Calculated properties

cubic indium phosphide (InP) [F$\bar{4}$3m], P-core undissociated 60° dislocation with Cu on the In site,, Burgers vector 1/2⟨110⟩, line along ⟨110⟩, glide plane (111), core structure: glide set, with a 5/7 ring and a single period, one defect per 16.7 Å of line; r2SCAN meta-GGA; d$_{NN}$(Cu), bulk, q = -2 2.31 Å; Löwdin charge of Cu in the bulk, charge state -2 0.76 e